rhombohedral La2RhAu [R3m] by r²SCAN => ρ 8.600 g/cm3, average nearest-neighbor distance 2.962 Å, a 4.187 Å, cell length c 22.04 Å, mean bond length between the Rh site and its 6 nearest neighbours 2.895 Å
tetragonal YZn2Al2 [I4/mmm] by r²SCAN => ρ 5.009 g/cm3, average nearest-neighbor distance 2.595 Å, a 4.079 Å, cell length c 10.91 Å, mean bond length between the Y site and its 16 nearest neighbours 3.262 Å
tetragonal Na3CdH5 [I4/mcm] by r²SCAN => ρ 2.521 g/cm3, average nearest-neighbor distance 2.073 Å, a 6.756 Å, cell length c 10.76 Å, average Na-site bond length (first coordination sphere) 2.644 Å
trigonal Pb3SeTe2 [P-3m1] by GGA-PBEsol => ρ 8.355 g/cm3, average nearest-neighbor distance 3.141 Å, a 4.475 Å, cell length c 10.96 Å, average Pb-site bond length (first coordination sphere) 3.155 Å
Mg2PbGeAs4 [I-4] by HSE => ρ 4.852 g/cm3, average nearest-neighbor distance 2.519 Å, a 6.051 Å, cell length c 11.74 Å, mean bond length between the Pb site and its 4 nearest neighbours 2.699 Å
tetragonal ScAgTe2 [P-4m2] by HSE06+D3 => ρ 5.348 g/cm3, average nearest-neighbor distance 2.818 Å, a 4.575 Å, cell length c 6.052 Å, minimum pair distance r_min around Ag sites 2.818 Å
Gd2MnCo2 [Immm] by GGA-PBEsol (remark: not the ground state) => ρ 9.445 g/cm3, average nearest-neighbor distance 2.556 Å, a 3.895 Å, b-axis length 5.215 Å, cell length c 8.436 Å, mean bond length between the Gd site and its 15 nearest neighbours 3.110 Å
Hf2Te [I4/mmm] by r²SCAN => ρ 12.31 g/cm3, average nearest-neighbor distance 3.055 Å, a 3.701 Å, cell length c 9.544 Å, mean bond length between the Hf site and its 10 nearest neighbours 3.088 Å
monoclinic AlInGa2O6 [Cm] by r2SCAN+D3(BJ) => ρ 5.730 g/cm3, average nearest-neighbor distance 1.872 Å, a 14.28 Å, b-axis length 3.115 Å, cell length c 4.916 Å, angle β between the conventional lattice vectors a and c 91.77 °
rhombohedral WAu5 [R32] by r²SCAN => ρ 18.88 g/cm3, average nearest-neighbor distance 2.813 Å, a 4.902 Å, cell length c 14.82 Å, mean bond length between the Au site and its 12 nearest neighbours 2.897 Å
orthorhombic Sc2Y3AlN6 [Cmmm] by HSE => ρ 5.142 g/cm3, average nearest-neighbor distance 2.205 Å, a 4.700 Å, b-axis length 13.66 Å, cell length c 4.702 Å, mean bond length between the Y site and its 6 nearest neighbours 2.365 Å
La4InAgS8 [F-43m] by r²SCAN => ρ 4.265 g/cm3, average nearest-neighbor distance 2.661 Å, a 11.72 Å, avg. distance from La to its 4 NNs 2.861 Å, avg. distance from In to its 4 NNs 2.528 Å
trigonal MgZn7S2O6 [P3m1] by r²SCAN => ρ 4.929 g/cm3, average nearest-neighbor distance 2.023 Å, a 6.774 Å, cell length c 5.443 Å, avg. distance from O to its 4 NNs 1.995 Å, avg. distance from S to its 4 NNs 2.306 Å
monoclinic PbP2O6 [C2/m] by GGA-PBEsol => ρ 4.521 g/cm3, average nearest-neighbor distance 1.627 Å, a 11.18 Å, b-axis length 3.850 Å, cell length c 6.372 Å, angle β between the conventional lattice vectors a and c 102.1 °; vs expt.: PbP2O6 (amorphous): density = 5 g/cm³ (melt-quenched glass)
MgCd5S6 [R3] by r²SCAN => ρ 4.324 g/cm3, average nearest-neighbor distance 2.506 Å, a 7.168 Å, cell length c 20.16 Å, mean bond length between the S site and its 4 nearest neighbours 2.530 Å
tetragonal Cs2Mg2PSb [P4mm] by r²SCAN => ρ 3.946 g/cm3, average nearest-neighbor distance 3.076 Å, a 4.722 Å, cell length c 8.817 Å, mean bond length between the Cs site and its 13 nearest neighbours 3.969 Å
orthorhombic KY2F7 [Cmmm] by r²SCAN => ρ 3.431 g/cm3, average nearest-neighbor distance 2.288 Å, a 7.002 Å, b-axis length 11.18 Å, cell length c 4.328 Å, mean bond length between the Y site and its 7 nearest neighbours 2.219 Å
monoclinic Na2LiVS2Se2 [P2] by r²SCAN => ρ 1.872 g/cm3, average nearest-neighbor distance 2.379 Å, a 6.067 Å, b-axis length 6.917 Å, cell length c 6.913 Å, angle β between the conventional lattice vectors a and c 94.77 °
NiO [Fm-3m] by r2SCAN+rVV10 (remark: not the ground state) => ρ 6.814 g/cm3, average nearest-neighbor distance 2.088 Å, a 4.176 Å, mean bond length between the Ni site and its 3 nearest neighbours 2.088 Å; vs expt.: density = 6.67 g/cm³ (bunsenite), a = 4.177 Å (undoped)
cubic Zn6GeO8 [Fm-3m] by r²SCAN => ρ 6.427 g/cm3, average nearest-neighbor distance 2.022 Å, a 8.494 Å, avg. distance from Zn to its 6 NNs 2.131 Å
Mg2PdAg [Fm-3m] by r²SCAN => ρ 6.508 g/cm3, average nearest-neighbor distance 2.793 Å, a 6.450 Å, mean bond length between the Pd site and its 8 nearest neighbours 2.793 Å
tetragonal PtAgCu [I4mm] by r²SCAN => ρ 13.88 g/cm3, average nearest-neighbor distance 2.631 Å, a 2.802 Å, cell length c 11.17 Å, mean bond length between the Pt site and its 12 nearest neighbours 2.756 Å
rhombohedral BaNiCu2 [R-3m] by r²SCAN => ρ 6.522 g/cm3, average nearest-neighbor distance 2.578 Å, a 4.180 Å, cell length c 16.31 Å, mean bond length between the Ba site and its 14 nearest neighbours 3.453 Å
tetragonal VW2TiSi8 [P4/mmm] by r²SCAN => ρ 7.175 g/cm3, average nearest-neighbor distance 2.573 Å, a 3.179 Å, cell length c 15.82 Å, mean bond length between the Ti site and its 10 nearest neighbours 2.658 Å